r²SCAN+rVV10 gives Sr5Bi2Te2S6 (P-3m1) (at 300 K) a third- to second-order force ratio F_3/F_2 in percent at classical thermal displacements of 20, a Γ_4ph as a percentage of Γ_total for heat-carrying phonons of 8 and a coherence contribution to lattice thermal conductivity in percent of 6.
r²SCAN predicts that CaCu2S4Sn (#121) has an ε(0) of 10.
r²SCAN+rVV10 predicts that Cl2NbSe2 (#2) has a vibrational free energy F_vib at T = 50 K of 35 meV per atom, a vibrational free energy F_vib at T = 100 K of 31 meV per atom, a vibrational free energy F_vib at T = 200 K of 14 meV per atom, a vibrational free energy F_vib at T = 298 K of -14 meV per atom, a vibrational free energy F_vib at T = 600 K of -141 meV per atom and a vibrational free energy F_vib at T = 1000 K of -369 meV per atom.
r²SCAN predicts that Cr12Ga2S24Zn3 (#119) has a per-axis rms displacement of Zn atoms from equilibrium at 0 K of 0.045 angstrom, a per-axis rms displacement of Ga atoms from equilibrium at 0 K of 0.041 angstrom, a per-axis rms displacement of Cr atoms from equilibrium at 0 K of 0.041 angstrom and a per-axis rms displacement of S atoms from equilibrium at 0 K of 0.047 angstrom.
r²SCAN+rVV10 predicts that Ba4Br6O (#186) has a per-axis rms displacement of Ba atoms from equilibrium at 298 K of 0.124 angstrom, a per-axis rms displacement of O atoms from equilibrium at 298 K of 0.117 angstrom and a per-axis rms displacement of Br atoms from equilibrium at 298 K of 0.144 angstrom.
r²SCAN+U gives Ba2Fe2O13Ti4 (#12) (at 300 K) a 50% quantile of the κ_L-weighted phonon frequency distribution of 58 1/cm and a 90% quantile of the κ_L-weighted phonon frequency distribution of 292 1/cm.
HSE06 with spin–orbit coupling predicts that holes in FO7Ta3 (#65) has a thermoelectric power at 900 K and a carrier density of 1e+18 cm⁻³ of 798 uV/K, a thermoelectric power at 900 K and a carrier density of 1e+19 cm⁻³ of 600 uV/K, a thermoelectric power at 900 K and a carrier density of 1e+20 cm⁻³ of 402 uV/K and a thermoelectric power at 900 K and a carrier density of 1e+21 cm⁻³ of 207 uV/K.
r²SCAN gives Sr2NBr (R-3m) a maximum polar LO phonon wavenumber of 439 1/cm.
r²SCAN+U predicts that F5Na2Ni (#15) has a u_rms(Na) along a at 298 K of 0.128 angstrom, an rms vibrational amplitude of Na in the b direction at 298 K of 0.139 angstrom, a √⟨u_c²⟩ of Na at 298 K of 0.139 angstrom, a u_rms(Ni) along a at 298 K of 0.099 angstrom, an rms vibrational amplitude of Ni in the b direction at 298 K of 0.094 angstrom and a √⟨u_c²⟩ of Ni at 298 K of 0.095 angstrom.
r²SCAN gives dysprosium aluminoborate (DyAl3(BO3)4) (#155) (remark: signs depend on the cell's orientation) a piezoelectric strain coefficient d11 of 5.7 pC/N and a piezoelectric strain coefficient d14 of -8.4 pC/N.
r²SCAN predicts that MoO4Sn (#109) (at 600 K) has a single-grain lattice thermal conductivity κ_l (a axis, 100 nm grain) of 7.6 W/m·K, a grain-interior phonon thermal conductivity parallel to b at 100 nm grain size of 7.6 W/m·K and a lattice thermal conductivity along the c axis within a single 100 nm grain of 9.5 W/m·K.
r²SCAN gives barium rhenium hydride (BaReH9) (#194) a √⟨u_c²⟩ of Ba at 298 K of 0.100 angstrom, an rms vibrational amplitude of barium in a direction perpendicular to c at 298 K of 0.120 angstrom, a √⟨u_c²⟩ of Re at 298 K of 0.091 angstrom, an rms vibrational amplitude of rhenium in a direction perpendicular to c at 298 K of 0.103 angstrom, a √⟨u_c²⟩ of H at 298 K of 0.182 angstrom and an rms vibrational amplitude of hydrogen in a direction perpendicular to c at 298 K of 0.201 angstrom.
r²SCAN gives FeSbS (P21/c) a per-axis rms displacement of Fe atoms from equilibrium at 298 K of 0.055 angstrom, a per-axis rms displacement of Sb atoms from equilibrium at 298 K of 0.061 angstrom and a per-axis rms displacement of S atoms from equilibrium at 298 K of 0.061 angstrom.
r²SCAN with spin–orbit coupling gives CB electrons in C8H4N4O2Pb (#20) (remark: The electrons are so heavy that they may hop rather than move in bands, which the calculation assumes) a thermoelectric power at 600 K and a carrier density of 1e+18 cm⁻³ of -762 uV/K, a thermoelectric power at 600 K and a carrier density of 1e+19 cm⁻³ of -564 uV/K, a thermoelectric power at 600 K and a carrier density of 1e+20 cm⁻³ of -365 uV/K and a thermoelectric power at 600 K and a carrier density of 1e+21 cm⁻³ of -164 uV/K.
r²SCAN predicts that NaTl3Cu4Te2O12 (C2/m) (at 300 K) has a median free path of the heat carriers of 1.2 nm, a median group velocity of heat-carrying phonons of 1.3 km s⁻¹ and a thermal-conductivity-weighted median phonon lifetime of 0.94 ps.
r²SCAN with spin–orbit coupling gives IrPSr (#198) (remark: The undoped crystal's own electrons and holes change the coefficient by 10 μV/K or more up to 10²¹ per cm³ at 300 K, up to 10²¹ at 600 K and up to 10²¹ at 900 K, and the second set's often at heavier doping and lower temperature too. Those values hang on the overlap, and on giving electrons and holes the same relaxation time. r2SCAN can close a real gap. HSE06 gives these bands no gap) an intrinsic σ/τ at 300 K of 120 ×10¹⁸ per Ω m s, an intrinsic σ/τ at 600 K of 120 ×10¹⁸ per Ω m s and an intrinsic σ/τ at 900 K of 120 ×10¹⁸ per Ω m s.
r²SCAN+rVV10 gives anti-Ruddlesden-Popper Ba4Bi2O (remark: has imaginary modes; without LO-TO splitting) an ω_max(Γ) of 202 1/cm.
r²SCAN gives BeMgP4Si2 (#82) (remark: signs depend on the cell's orientation) a second-order NLO tensor element d14 of -34.1 pm/V and a second-order NLO tensor element d31 of 6.35 pm/V.
r²SCAN predicts that O5Pb2Te (#15) (at 300 K) has a phononic part of the thermal conductivity of 1.4 W/m·K, an isotopically pure κ_ph of 1.4 W/m·K, a κ_L at 100 nm grain size of 1.2 W/m·K, a thermal diffusivity of the lattice of 0.61 mm²/s, a volumetric specific heat at constant volume of 2.27 MJ/(m³ K) and a C_v-weighted anharmonic phonon linewidth as % of frequency of 5.2.
HSE06 with spin–orbit coupling predicts that CB electrons in As8Ga7In (#216) has a thermoelectric power at 900 K and a carrier density of 1e+18 cm⁻³ of -304 uV/K, a thermoelectric power at 900 K and a carrier density of 1e+19 cm⁻³ of -148 uV/K and a thermoelectric power at 900 K and a carrier density of 1e+20 cm⁻³ of -132 uV/K.
HSE06 with spin–orbit coupling gives holes in Al2SSi (#122) a thermoelectric power at 900 K and a carrier density of 1e+18 cm⁻³ of 811 uV/K, a thermoelectric power at 900 K and a carrier density of 1e+19 cm⁻³ of 613 uV/K, a thermoelectric power at 900 K and a carrier density of 1e+20 cm⁻³ of 416 uV/K and a thermoelectric power at 900 K and a carrier density of 1e+21 cm⁻³ of 227 uV/K.
r²SCAN predicts that bismuth zinc oxyborate (Bi2ZnB2O7) (#32) (remark: signs depend on the cell's orientation) has a clamped-ion electro-optic coefficient r23 of 0.36 pm/V, a clamped-ion electro-optic coefficient r33 of -0.04 pm/V, a clamped-ion electro-optic coefficient r51 of 0.03 pm/V, a clamped-ion electro-optic coefficient r13 of 0.03 pm/V and a clamped-ion electro-optic coefficient r42 of 0.34 pm/V.
r²SCAN+rVV10 and r²SCAN gives Cd2Sn2SbP3 (C2) a stiffness coefficient c46 of 0.1 GPa.
r²SCAN predicts that Ge2Ru2Sr (#139) has a (1/ρ)(dρ/dT) at 300 K of 0.36 % per K, an electrical resistivity at 77 K of 4.4 μΩ cm, a lowest 8 nm nanowire resistivity among the three axes at 300 K of 48 μΩ cm, a 300 K current-weighted mean free path of conduction electrons of 11 nm, a Drude relaxation time at 300 K of 22 fs and a κ_el at 300 K from the Wiedemann–Franz relation of 26 W/m·K.
r²SCAN predicts that AgAlSiO4 (I-4) has a √⟨u_c²⟩ of O at 298 K of 0.107 angstrom and an rms vibrational amplitude of oxygen in a direction perpendicular to c at 298 K of 0.095 angstrom.
r²SCAN+U predicts that Bi2MnO6Ti (#146) (at 300 K) has a frequency below which phonons contribute 50% of κ_L in 100 nm grains of 49 1/cm and a frequency below which phonons contribute 90% of κ_L in 100 nm grains of 211 1/cm.
HSE06 with spin–orbit coupling gives holes in Ba2S5W (#107) a (S²σ/τ)_max at T = 300 K of 4.8 ×10¹⁰ W/(m K² s), a (S²σ/τ)_max at T = 600 K of 16 ×10¹⁰ W/(m K² s) and a (S²σ/τ)_max at T = 900 K of 31 ×10¹⁰ W/(m K² s).
r²SCAN gives Na2PtS2 (#36) an energy above the hull (EAH) of 0.0 meV per atom, an E_coh of 3.78 eV atom⁻¹, a ρ of 5.06 g/cc and a formation energy with SOC of -1.021 eV atom⁻¹.
r²SCAN predicts that SrCa2AsN (P4/mmm) has a ν of the strongest IR band of 327 1/cm, an intensity of the strongest IR band of 2593 km/mol, an infrared intensity sum of 5220 km/mol and a maximum polar LO phonon wavenumber of 443 1/cm.
r²SCAN with spin–orbit coupling predicts that CB electrons in stillwellite-type barium borophosphate has a (S²σ/τ)_max at T = 300 K of 2.9 ×10¹⁰ W/(m K² s), a (S²σ/τ)_max at T = 600 K of 7.9 ×10¹⁰ W/(m K² s) and a (S²σ/τ)_max at T = 900 K of 13 ×10¹⁰ W/(m K² s).
r²SCAN and r²SCAN+rVV10 gives AgBi2S5Y (#36) an ε_∞ of 8.65, an ionic dielectric constant of 25.6, an optical index n of 2.94, a refractive index anisotropy (Δn) of 0.277, a reflectance in the transparent region below the gap of 0.243 and a high-frequency polarizability α_∞ of 37.7 Å³ per formula unit.
r²SCAN predicts that La2SiO5 (C2/c) has a ν of the strongest IR band of 944 1/cm, an intensity of the strongest IR band of 1012 km/mol, an infrared intensity sum of 6822 km/mol and a maximum polar LO phonon wavenumber of 1019 1/cm.